Simulation summary

| compound | space group | functional | result |
|---|---|---|---|
| Cr3NbHf2N6 | P3m1 | PBEsol | average volume per atom 9.8 Å³/atom |
| TaHgCu | P4/nmm | PET-OMat-S (machine-learned potential) | ΔEf 0.15 eV atom⁻¹ |